Simulation summary

A neutral Pb-on-Ti antisite in tetragonal PbTiO3 [P4mm] (30-atom cell, from the pure elements) was studied in PW91 (remark: doubtful: it includes the strain energy of another functional's geometry), where its E$_{f}$ equals 8.2 eV. Cl substituting for O in NaTlO2 [R-3m] (1 in 14) was studied in DFT-r2SCAN, where its lattice parameter a equals 3.431 Å, its c-axis lattice parameter equals 16.71 Å, its average nearest-neighbor distance at the 6-coordinate dopant site equals 2.676 Å and its lattice volume change on a per-atom basis equals 5.749 %.